Q: What does a mean-field microkinetic model on RPBE//rev-vdW-DF2 (worse than guessing on published processes) give for two-step Ir-on-Ir(111) thermal ALD (pulse order [CpIr(CO)2] → N$_{2}$H$_{4}$) (doses: 10 Pa for 2 s then 100 Pa for 10 s, with 5 s purges) (remark: this model missed its lab check; the precursor already loosens a ligand as it lands; the model has no sink for the precursor's carbon, so any that stays limits growth; no growth of Ir, with solid C favoured; that may be false, as this functional puts deposition too far uphill)?
A: The net Ir deposition per ALD cycle at 200 °C is 0.00 atoms/nm².

Q: What does a mean-field microkinetic model on optB88-vdW//rev-vdW-DF2 (worse than guessing on published processes) give for the IrF$_{6}$/SiH$_{3}$N(CH$_{3}$)$_{2}$ thermal ALD process for IrSi on Si-terminated IrSi(011) (b < a < c) (doses: 10 Pa for 2 s then 100 Pa for 10 s, with 5 s purges) (remark: this model missed its lab check; some by-products' volatility is assumed; saturation is unsure, as dense layers rebuild the surface; self-limited growth, off the film's composition; the amount may depend on the film's assumed reach)?
A: The net Ir deposition per ALD cycle at 300 °C is 14 atoms/nm², the net Si deposition per ALD cycle at 300 °C is 23 atoms/nm², the net Ir deposition per ALD cycle at 400 °C is 16 atoms/nm² and the net Si deposition per ALD cycle at 400 °C is 26 atoms/nm².